Calculated properties

DFT (r2SCAN) gives an In atom (bonded to 5 O; 3.58 Å from the defect) at an O vacancy holding one H (charge +1; as H on metal; the missing O was bonded to 2 In and 1 Ga; nearest metals Ga at 1.7 Å, In at 2.2 Å, In at 2.3 Å, In at 3.6 Å and In at 3.7 Å) in amorphous indium-gallium oxide (1:1 In:Ga) (remark: such values missed their lab check, which had only other elements; a learned potential made the glass) a quadrupole coupling constant C_Q of ¹¹⁵In of 144 MHz and an asymmetry parameter of the nuclear quadrupole interaction of 0.85.
LAK on r2SCAN geometries predicts that an In atom (bonded to 6 O; 3.98 Å from the defect) at an O vacancy holding one H (charge +1; as H on metal; the missing O was bonded to 1 In, 1 Ga and 2 Zn; nearest metals Ga at 1.9 Å, Zn at 2.3 Å, In at 2.5 Å, Zn at 2.6 Å and Ga at 3.2 Å) in amorphous oxide with a metal composition of In:Ga:Zn = 3:2:1 (remark: such values missed their lab check, which had only other elements; a learned potential made the glass; includes a lasting rearrangement of the glass; the sign means little, as η is near 1) has a quadrupole coupling constant C_Q of ¹¹⁵In of 167 MHz.
r2SCAN with semicore states predicts that an In atom (bonded to 5 O at 2.04 to 2.29 Å) in amorphous In-Ga-Zn oxide (In:Ga:Zn = 3:1:1) (defect-free, quenched sample 8) (remark: such values missed their lab check, which had only other elements; a learned potential made the glass) has a quadrupole coupling constant C_Q of ¹¹⁵In of -224 MHz.
DFT (r2SCAN) gives an In atom (bonded to 5 O; to 6 O without the defect; 3.79 Å from the defect) at an O vacancy (charge 0; the missing O was bonded to 2 In and 2 Zn; nearest metals In at 1.5 Å, In at 2.0 Å, Zn at 2.5 Å, Zn at 2.9 Å and Zn at 3.0 Å) in amorphous In-Zn oxide (In:Zn = 1:3) (remark: such values missed their lab check, which had only other elements; a learned potential made the glass; includes a lasting rearrangement of the glass) a quadrupole coupling constant C_Q of ¹¹⁵In of 279 MHz and an asymmetry parameter of the nuclear quadrupole interaction of 0.78.
HSE06 on r2SCAN geometries gives an In atom (bonded to 4 O; 3.74 Å from the defect) at an O vacancy holding one H (charge +1; as H on metal; the missing O was bonded to 2 Ga and 1 Zn; nearest metals Ga at 1.8 Å, Zn at 2.2 Å, Ga at 2.9 Å, Zn at 3.1 Å and Zn at 3.2 Å) in amorphous oxide with a metal composition of In:Ga:Zn = 1:1:2 (remark: such values missed their lab check, which had only other elements; a learned potential made the glass; includes a lasting rearrangement of the glass; the sign means little, as η is near 1) a quadrupole coupling constant C_Q of ¹¹⁵In of 283 MHz.
DFT (r2SCAN) predicts that an In atom (neighbours O at 2.15, 2.16, 2.18, 2.23 and 2.45 Å; H at 1.82 Å; nearest metal Zn at 3.06 Å; 1.82 Å from the defect) at an O vacancy holding one H (charge -1; as H on metal; the missing O was bonded to 3 In; nearest metals In at 1.7 Å, In at 1.9 Å, In at 2.3 Å, Zn at 3.0 Å and In at 3.8 Å) in amorphous In-Zn oxide (In:Zn = 5:1) (remark: such values missed their lab check, which had only other elements; a learned potential made the glass; it may ionize in a larger cell; metals trap two of the electrons, and in HSE06 such forms are almost never as stable as charge +1) has a quadrupole coupling constant C_Q of ¹¹⁵In of 172 MHz and an asymmetry parameter of the nuclear quadrupole interaction of 0.59.
LAK on r2SCAN geometries predicts that an In atom (with a share of the trapped electrons; neighbours O at 2.13, 2.18, 2.23 and 2.28 Å; H at 2.10 Å; nearest metal In at 3.02 Å; 1.98 Å from the defect) at an O vacancy holding one H (charge -1; as H on metal; the missing O was bonded to 2 In and 1 Ga; nearest metals In at 2.0 Å, In at 2.1 Å, Ga at 2.1 Å, Zn at 2.7 Å and Zn at 3.2 Å) in amorphous oxide with a metal composition of In:Ga:Zn = 2:1:1 (remark: such values missed their lab check, which had only other elements; a learned potential made the glass; it may ionize in a larger cell; metals trap two of the electrons, and in HSE06 such forms are almost never as stable as charge +1) has a quadrupole coupling constant C_Q of ¹¹⁵In of 199 MHz and an asymmetry parameter of the nuclear quadrupole interaction of 0.32.
LAK on r2SCAN geometries gives an In atom (bonded to 5 O; 3.96 Å from the defect) at an O vacancy (charge 0; the missing O was bonded to 1 In and 2 Ga; nearest metals Ga at 1.8 Å, In at 1.8 Å, Ga at 2.6 Å, Ga at 3.3 Å and Ga at 3.3 Å) in amorphous oxide with a metal composition of In:Ga:Zn = 1:4:1 (remark: such values missed their lab check, which had only other elements; a learned potential made the glass) a quadrupole coupling constant C_Q of ¹¹⁵In of -155 MHz.
r2SCAN with semicore states gives an In atom (bonded to 6 O at 2.06 to 2.53 Å) in amorphous indium-zinc oxide (2:1 In:Zn) (quenched sample no. 7, free of defects) (remark: such values missed their lab check, which had only other elements; a learned potential made the glass) a quadrupole coupling constant C_Q of ¹¹⁵In of -289 MHz.
r2SCAN with semicore states predicts that an In atom (bonded to 5 O at 2.10 to 2.25 Å) in amorphous indium-zinc oxide (1:2 In:Zn) (quenched sample no. 4, free of defects) (remark: such values missed their lab check, which had only other elements; a learned potential made the glass) has a quadrupole coupling constant C_Q of ¹¹⁵In of 116 MHz.
DFT (r2SCAN) predicts that an In atom (bonded to 5 O; 3.33 Å from the defect) at interstitial H (charge +1; as a hydroxyl; nearest metals Ga at 2.4 Å, In at 2.6 Å, Zn at 2.9 Å, In at 3.1 Å and In at 3.2 Å) in amorphous oxide with a metal composition of In:Ga:Zn = 5:1:6 (remark: such values missed their lab check, which had only other elements; a learned potential made the glass; the sign means little, as η is near 1) has a quadrupole coupling constant C_Q of ¹¹⁵In of 177 MHz and an asymmetry parameter of the nuclear quadrupole interaction of 0.94.
DFT (r2SCAN) predicts that an In atom (bonded to 6 O; 2.66 Å from the defect) at interstitial H (charge -1; as a hydroxyl; nearest metals Ga at 2.4 Å, In at 2.4 Å, In at 2.5 Å, In at 2.7 Å and In at 3.5 Å) in amorphous In-Ga oxide (In:Ga = 3:1) (remark: such values missed their lab check, which had only other elements; a learned potential made the glass; metals trap two of the electrons, and in HSE06 such forms are almost never as stable as charge +1; includes a lasting rearrangement of the glass) has a quadrupole coupling constant C_Q of ¹¹⁵In of 204 MHz and an asymmetry parameter of the nuclear quadrupole interaction of 0.29.
DFT (r2SCAN) predicts that an In atom (bonded to 6 O; 3.59 Å from the defect) at an O vacancy holding one H (charge +1; as H on metal; the missing O was bonded to 1 In and 2 Ga; nearest metals Ga at 1.8 Å, Ga at 1.9 Å, In at 2.1 Å, Ga at 3.0 Å and Ga at 3.3 Å) in amorphous In-Ga oxide (In:Ga = 1:2) (remark: such values missed their lab check, which had only other elements; a learned potential made the glass) has a quadrupole coupling constant C_Q of ¹¹⁵In of -220 MHz and an asymmetry parameter of the nuclear quadrupole interaction of 0.55.
LAK on r2SCAN geometries gives an In atom (bonded to 5 O at 2.08 to 2.20 Å) in amorphous oxide with a metal composition of In:Ga:Zn = 2:1:2 (quenched sample no. 5, free of defects) (remark: such values missed their lab check, which had only other elements; a learned potential made the glass) a quadrupole coupling constant C_Q of ¹¹⁵In of 125 MHz.
HSE06 on r2SCAN geometries predicts that an In atom (bonded to 6 O; 3.89 Å from the defect) at an O vacancy with one H 2.2 Å away (charge -1; as H on metal; the missing O was bonded to 2 Ga and 1 Zn; the metals nearest to the vacant site are Ga at 1.6 Å, Ga at 1.6 Å, Zn at 2.1 Å, Ga at 3.2 Å and Zn at 3.4 Å) in a-InGaZnO$_4$ obtained at a quenching rate of 3 K ps⁻¹ (remark: such values missed their lab check, which had only other elements; a learned potential made the glass; metals trap two of the electrons, and in HSE06 such forms are almost never as stable as charge +1) has a quadrupole coupling constant C_Q of ¹¹⁵In of -201 MHz.
LAK on r2SCAN geometries gives an In atom (bonded to 6 O at 2.12 to 2.55 Å) in amorphous indium-zinc oxide (1:1 In:Zn) (quenched sample no. 5, free of defects) (remark: such values missed their lab check, which had only other elements; a learned potential made the glass) a quadrupole coupling constant C_Q of ¹¹⁵In of 98 MHz.